Calculated properties

Calculations on a Ga atom (bonded to 4 O at 1.82 to 1.83 Å) in amorphous In-Ga-Zn oxide (In:Ga:Zn = 3:2:1) (defect-free, quenched sample 5) with r2SCAN with semicore states (remark: such values missed their lab check; a learned potential made the glass) yield a C_Q (e²qQ/h) of ⁷¹Ga of 8.6 MHz.